DFT (PBEsol) run on Mn solute at the Σ9 (114)[1-10] STGB in fcc Rh, replacing Rh, 3.26 solute atoms per nm² finished: Mn dopant magnetic moment = 3.60 μ_B
r2SCAN+rVV10 run on unsupported 8-cation-layer Hf0.5Zr0.5O2 (101) slab cleaved from the tetragonal P42/nmc phase, indices based on a 3.6 × 3.6 × 5.2 Å unit cell, alternating Hf/Zr layers, 4 substitution(s) of 2 F for one O per 45 Å² on each side (remark: not checked against measurements; it may have no barrier to the lower form; only metastable) finished: magnitude of the in-plane cation–anion polar displacement at the film center = 0.029 Å, size of the out-of-plane polar shift between the cation and anion sublattices in the middle of the film = 0.001 Å
DD-RSH-CAM run on argutite (germanium(IV) oxide), lead on the germanium site (Pb_Ge) (remark: a charge may not be stable; a further charge may be stable) finished: only stable charge state = 0.00 e
DFT (PBEsol) run on Si/C co-substituted B1-Al0.75Sc0.25N (Si on 8.33% of cation sites, C on 8.33% of anion sites), zero pressure, one Al32Sc12Si4C4N44 SQS (remark: the same calculation in r2SCAN+rVV10 missed its lab check) finished: relative energy with respect to the wurtzite phase = 167.6 meV per formula unit
HSE06 + a hydrogenic model with r2SCAN's band mass run on zinc-blende cadmium monosulfide (F-43m), lithium interstitial defect (Li_i) (remark: a lower state may be missing; this method missed its lab check) finished: charge-state transition level (1+/0) referenced to the VBM = 2.08 eV, charge-state transition level (1+/0) under the CBM = 0.03 eV; vs experiment: CdS (P63mc): defect level below the conduction band = 28.6 meV (for Li, donor, interstitial), defect level below the conduction band = 28.6 meV, or 0.0286 eV (for Li, interstitial donor)
DD-PBE0 on HSE06 geometries run on diamond cubic Si (Fd-3m), interstitial Ti, charge 0, spin 1, about C3v symmetry, nucleus: Si with 4 Si at 2.34 to 2.35 Å, 4.52 Å from the atom with the most spin, mean of 6 alike (remark: the ground state is unsure) finished: ∫(ρ↑ − ρ↓) dV over the atom's Voronoi cell = 0.006 electrons
RPBE run on intragranular diffusion of Mo in bulk Ir (remark: the same calculation in r2SCAN missed its lab check) finished: migration energy of the Mo–vacancy pair on Ir sites = 2.86 eV
r2SCAN on HSE06 geometries run on cubic diamond (carbon), carbon-arsenic pair (C_i–As_C), charge +2, spin 1/2, about Cs symmetry, nucleus: C with 3 C at 1.31 to 1.43 Å, part of the defect and with the most spin finished: ∫(ρ↑ − ρ↓) dV over the atom's Voronoi cell = 0.588 electrons
transition-state theory with Eckart tunneling on CCSD(T)//ωB97X-D3(BJ) run on the gas-phase ligand exchange TiH(CH3)Cl2 + SiH4 → TiH2(CH3)Cl + SiH3Cl (remark: not checked against measurements; its basis overbinds saddles with such heavy atoms, so the barrier is probably too low) finished: log10 rate constant (cm3 molecule-1 s-1, 100 °C, high-P limit) = -28.8, log10 rate constant (cm3 molecule-1 s-1, 200 °C, high-P limit) = -25.5, log10 rate constant (cm3 molecule-1 s-1, 300 °C, high-P limit) = -23.4, log10 rate constant (cm3 molecule-1 s-1, 400 °C, high-P limit) = -21.9
hybrid DFT (HSE06) run on 4H-carborundum, silicon-aluminum pair (Si_C–Al_Si), 4H polytype, charge 0, spin 1/2, on the quasi-cubic site of C and the quasi-cubic site of Si, about C3v symmetry, nucleus: Al with 3 C at 1.93 Å and 1 Si at 2.36 Å, part of the defect, 2.36 Å from the atom with the most spin (remark: the isotropic part lacks core polarization) finished: ²⁷Al principal hyperfine constant Aii (smallest in magnitude) = 14.8 MHz, intermediate-magnitude principal component of A(²⁷Al) = -39.4 MHz, largest-magnitude principal value of the ²⁷Al hyperfine tensor = -39.4 MHz
r2SCAN+rVV10 run on HfO2:Ca (Pca2₁, 6.25% cation-site substitution, 3.12% of O sites vacant for charge balance), film orientation (001), biaxial strain +2%, one Hf30Ca2O62 SQS, switching path: uniform, polar ↔ spacer layer swap finished: cell volume per cation at the saddle point = 34.49 Å3, computed energy band gap (at the transition state) = 4.01 eV
binary-encounter-Bethe (BEB) theory on G0W0 levels//ωB97X-D3(BJ) run on gaseous Ta(NMe2)4, name: tetrakis(dimethylamido)tantalum (remark: not checked against measurements) finished: k_ion (Maxwellian electrons, kBT = 2 eV) = 3.4e-15 m³/s, k_ion (Maxwellian electrons, kBT = 3 eV) = 1.6e-14 m³/s, k_ion (Maxwellian electrons, kBT = 5 eV) = 7.5e-14 m³/s, k_ion (Maxwellian electrons, kBT = 10 eV) = 3.3e-13 m³/s
binary-encounter-Bethe (BEB) theory on Hartree-Fock orbitals with an ωB97M-V threshold run on gaseous MnBr3, name: manganese tribromide (remark: not checked against measurements; its ionization threshold is unsure) finished: electron-impact total ionization cross section (TICS) at 12 eV = 0.327 Å², electron-impact total ionization cross section (TICS) at 15 eV = 2.56 Å²
RPBE on r2SCAN geometries run on orthorhombic TiSi (titanium monosilicide) (Pnma), cadmium interstitial migration, axes b < c < a (remark: not checked against measurements) finished: Em (3D) = 2.18 eV, formation energy of the highest transition state for Cd migration, referenced to bulk Cd = 7.75 eV, true interstitial energy above the ground-state configuration on a host lattice site = 1.06 eV, migration barrier for purely interstitial diffusion, without occupying a host lattice site = 1.23 eV
harmonic transition-state theory on r2SCAN+rVV10//rev-vdW-DF2 run on the reaction SiClN(CH3)2* → SiN(CH3)2* + Cl* on Co/Si-terminated CoSi2(110) (remark: the same calculation in rev-vdW-DF2 missed its lab check on barriers) finished: log10 kf(200 °C) in s⁻¹ = 8.8, log10 kf(300 °C) in s⁻¹ = 9.7, log10 kf(400 °C) in s⁻¹ = 10.4, base-10 logarithm of the per-site reverse rate constant in s⁻¹ at 300 °C and unit coverages = 3.9
DFT (r2SCAN) run on tetragonal Al:ZrO2 (space group P42/nmc) with 6.25% Al on the cation sublattice, 1.56% compensating vacancies on the O sublattice and sequential dopant filling of adjacent cation layers perpendicular to the polar phase's c axis, no applied stress or strain, modeled with a Zr30Al2O63 cell (remark: the same calculation in r2SCAN+rVV10 missed its lab check) finished: energy referenced to the polar Pca21 structure = 8.3 meV per formula unit